First-principles data

According to hybrid DFT (HSE06), CuMg4Zn12Be2AlTe20 (space group I-4) has a theoretical band gap of 2.28 eV. At the hybrid DFT (HSE06) level, Rb4NaCuO3 (space group C2/m) shows a theoretical least direct gap of 2.24 eV and a theoretical band gap with spin-orbit coupling of 2.10 eV. At the DFT (r2SCAN) level, AsS3Y3 (space group I4_132) shows a formation energy of -2.23 eV/atom. According to r²SCAN+rVV10, a (110)-oriented surface of sulvanite-type Cu3TaTe4 has a surface energy of 0.70 J/m2. At the r²SCAN+rVV10 level, ordered Na0.5Li1.5Si2O5 (space group C2/m) shows a volume of 11.7 Å³/atom. According to DFT-PBEsol, HHgO5RhSi (space group Pnma) has a shear modulus of 57 GPa and a Young's modulus of 152 GPa. According to DFT (r2SCAN), CaCoY2 (space group Pnma) has a formation energy of 0.09 eV/atom. At the DFT-PBEsol level, Pd4Ga3Sn (space group P21) shows a shear modulus of 55 GPa and a Young's modulus of 146 GPa. At the RPBE level, a (331)-oriented surface of In6IrLi5Pd4 (space group F-43m) shows an adsorption energy of C by RPBE of 2.77 eV. According to DFT (r2SCAN), C4MgSr (space group P4_2/nnm) has a density of 2.09 g/cm³, an energy above competing phases of 227 meV/atom and a cohesive energy of 5.52 eV/atom. According to DFT (r2SCAN), ordered MgTe0.08S0.92 (space group Immm) has a bulk modulus of 72 GPa. According to the study of adsorption in HSE06 (starting from r²SCAN's structures), a (001)-oriented surface of Hf4N5Sc (space group I4/m) has an adsorption energy of H by HSE06 of -0.60 eV, an adsorption energy of N by HSE06 of 0.54 eV and an adsorption energy of H less that of N by HSE06 of -1.15 eV.